Simulation summary

Compound  Case  Theory  Remark  C 1s binding energy (referenced to the Fermi level, calibrated to one measured line) [eV]
clean (100) surface of TiN  C atom (bonded to 2 H and 2 C) of intact adsorbed EtCOOH, surface concentration Γ = 0.86 nm⁻²  RPBE ΔSCF on r²SCAN+rVV10 geometries  its lab check passed, but had no case like this; at best metastable, as a reacted form is lower; the hole is probably overscreened in this small cell; a charge-transfer final state, so the main line may lie higher  286.82